Computed values

Formula & Symmetry & Case & Method & Remark & Result \\
\hline
amorphous InGaZnO$_{4}$ with a low mass density of 4.75 g cm⁻³ & - & O atom (neighbours Ga at 1.85 Å (which has 5 O), Ga at 1.90 Å (5 O), Ga at 1.91 Å (5 O)), quenched sample no. 5, free of defects & HSE06 ΔSCF on r²SCAN geometries & not checked against measurements; a learned potential made the glass & O 1s chemical shift in binding energy, referenced to the average of all O sites in the defect-free film -0.19 eV \\
dissociative electron attachment to gas-phase MoH$_{2}$ yielding H⁻ and MoH & - & - & B2GP-PLYP-D3(BJ)//ωB97X-D3(BJ) & not checked against measurements & minimum energy thermochemically required for the reaction at 0 K 1.84 eV \\
clean m-HfO$_{2}$(001) & - & etch step *HfBr2 + HBr(g) → *HfBr2-Br + H (on 1 O) (HBr splitting its H-Br bond; once the site has reacted with 2 HBr), in-plane supercell area: 1.06 nm2 & rev-vdW-DF2//r²SCAN+rVV10 & not checked against measurements; other bonds change too; the product isn't quite the equation's; the surface is metastable, as it has a lower form & E$_{a}$,rev 0.98 eV \\
Hf$_{0.5}$Zr$_{0.5}$O$_{2}$ (polar orthorhombic Pca2₁) doped with La on 6.25% of the cation sublattice and charge-balanced by vacancies on 1.56% of O sites & - & (111) film, +3% biaxial strain, Hf$_{15}$Zr$_{15}$La$_{2}$O$_{63}$ SQS cell, homogeneous polarization switching via Pbcm with O crossing the cation planes & r²SCAN+rVV10 & not checked against measurements & switching barrier E$_{b}$ 153.1 meV per formula unit; energy difference between the reversed and initial states at fixed dopant positions -2.2 meV per formula unit; P$_{sp}$ (half the switching charge along c) 72.9 μC/cm2; out-of-plane spontaneous polarization 41.0 μC/cm2 \\
SiH$_{2}$I$_{2}$* → SiHI$_{2}$* + H* on O-precovered, Si-terminated tetragonal MoSi$_{2}$(112) (12.1 O/nm²) & - & periodic surface cell of 1.24 square nanometres & RPBE//rev-vdW-DF2 & not checked against measurements; the surface itself rearranges; the layer has a lower arrangement that the search missed; may include a further rebuilding of the surface & Δ$_{r}$E for separately adsorbed species -0.08 eV \\
gas-phase reaction GeI4 + H2O → GeI3(OH) + HI & - & - & ωB97M(2)//PBE0-D3(BJ) & not checked against measurements; the barrier from the reactants' complex may be much higher & apparent enthalpy barrier of the single step at 298 K, relative to infinitely separated reactants 103.3 kJ/mol \\
CH$_{3}$CO(a) → CH$_{3}$C(a) + O(a) on the (110) face of CsCl-prototype RuSi terminated by both Ru and Si & - & - & r²SCAN+rVV10//rev-vdW-DF2 & the same calculation in rev-vdW-DF2 missed its lab check & reaction barrier measured from the adsorbed reactant 1.10 eV \\
Si dangling bond with one Ge, one O and one Si neighbour near the interface of HfO$_{2}$/SiO$_{2}$ on (001)-oriented Si$_{0.5}$Ge$_{0.5}$ strained to Si & - & 0.6 Å into the Si0.5Ge0.5 from interface 1, the upper (001) face of Si0.5Ge0.5 against SiO2, Fermi level at the VBM of Si0.5Ge0.5, against H2 molecules & HISS & one site in one model; not checked against measurements & defect formation energy with the hydrogen-passivated site as the starting structure, charge +1 1.29 eV; defect formation energy with the hydrogen-passivated site as the starting structure, charge 0 1.34 eV; defect formation energy with the hydrogen-passivated site as the starting structure, charge -1 2.47 eV \\
Sn on Ga's site with added H near the interface of amorphous HfO2 on amorphous InGa3Zn2O8 & - & 1.4 Å into the amorphous InGa3Zn2O8 from interface 1 & TASK & one site in one model; a metastable level in HSE06; the glass itself may hold the carrier; the passivant doesn't stay bonded at the defect; the same calculation in HSE06 missed its lab check & defect level (+1/0) above E$_{V}$ of a-InGa$_{3}$Zn$_{2}$O$_{8}$ 2.14 eV \\
β-Si$_{3}$N$_{4}$ & - & Al in an interstitial position ($\mathrm{Al_{i}}$), at the chemical-potential limit giving the lowest formation energy, Δμ(Al) = -1.02 eV (elemental reference) & r²SCAN with HSE06 band edges & a lower state may be missing; the guest may have taken a host atom's site; not checked against measurements & charge-state 0 formation energy (E$_{F}$ at the VB maximum) 5.50 eV; charge-state -1 formation energy (E$_{F}$ at the VB maximum) 9.73 eV \\
a vacancy of S beside a vacancy of S across the layer in free-standing monolayer 1T-PtS2 & - & - & rev-vdW-DF2 & such values missed their lab check & (+/0) charge transition level above the VBM 0.18 eV; (+/0) charge transition level below the CBM 1.58 eV; (+1/0) charge transition level relative to the vacuum level -6.38 eV; (0/−) charge transition level above the VBM 1.54 eV; (0/−) charge transition level below the CBM 0.22 eV; (0/-1) charge transition level relative to the vacuum level -5.02 eV \\
wurtzite AlN alloyed with Er at 4.17% of the cation sites & - & 0 GPa, Al$_{46}$Er$_{2}$N$_{48}$ quasirandom supercell, single configuration, one polar domain & r²SCAN+rVV10 & this method missed its lab check & d33 piezoelectric coefficient 6.0 pm/V; d31 piezoelectric coefficient -2.5 pm/V; d15 piezoelectric coefficient -2.9 pm/V; film piezoelectric modulus d33,f under substrate clamping, along c 4.41 pm/V \\
gas-phase reaction Mo(NMe2)5 → Mo(NMe2)4 + NMe2 & - & - & a collision-limit estimate on r²SCAN-D4//PBE0-D3(BJ) & not checked against measurements & log10 of an upper bound on the high-pressure rate constant in s⁻¹ at 200 °C 4.3; log10 of an upper bound on the high-pressure rate constant in s⁻¹ at 300 °C 6.9; log10 of an upper bound on the high-pressure rate constant in s⁻¹ at 400 °C 8.8 \\
nitrogen-on-oxygen substitutional defect in amorphous indium-gallium-zinc oxide (In:Ga:Zn molar ratio of 10:1:1) & - & in place of an O atom that had three In nearest neighbors at 2.09, 2.15 and 2.18 Å & HSE06 hybrid DFT & a learned potential made the glass; not checked against measurements, and a related check on crystals missed; one site in one model & O vacancy filling energy relative to ½N$_{2}$ (q = 0 empty, q = -1 filled, E$_{F}$ at the CBM, negative if exothermic) 0.94 eV; O vacancy filling energy relative to ½N$_{2}$ (q = +2 empty, q = -1 filled, E$_{F}$ at the CBM, negative if exothermic) 1.33 eV \\
bixbyite In2O3 & Ia-3 & interstitial O next to interstitial O, charge +1, spin 1/2, about C1 symmetry, nucleus: O with 1 O at 1.33 Å and 2 In at 2.20 to 2.31 Å, part of the defect and with the most spin & PBEsol on HSE06 geometries & - & isotropic hyperfine parameter a for ¹⁷O -21.6 MHz; ¹⁷O dipolar hyperfine coupling T (A∥ = a$_{iso}$ + 2T) -80.0 MHz; ¹⁷O quadrupole coupling constant 12.2 MHz; spin density integrated over the atom's Voronoi cell 0.465 electrons \\
alpha-quartz SiO2 & P3221 & As on Si's site next to F on O's site, charge +1, spin 1/2, about C1 symmetry, nucleus: O with 1 Si at 1.66 Å and 1 As at 1.69 Å, 1.69 Å from the atom with the most spin & PBEsol on HSE06 geometries & this charge is never the stable one & isotropic hyperfine parameter a for ¹⁷O -42.2 MHz; ¹⁷O dipolar hyperfine coupling T (A∥ = a$_{iso}$ + 2T) -24.5 MHz; ¹⁷O quadrupole coupling constant -7.62 MHz; spin density integrated over the atom's Voronoi cell 0.140 electrons \\